DFT results

Formula; Space group; System; Method; Typical distance from C to the nearest C [Å]; Typical distance from C to the nearest Ru [Å]; Typical distance from C to the nearest Al [Å]; Typical distance from Ru to the nearest Ru [Å]; Typical distance from Ru to the nearest Al [Å]; Typical distance from Al to the nearest Al [Å]
Al3 Ru2; I4/mmm; C atoms dispersed at random in the lattice interstices, 6.0 per 100 lattice sites; PBEsol; 3.54; 2.11; 1.93; 3.01; 2.52; 2.67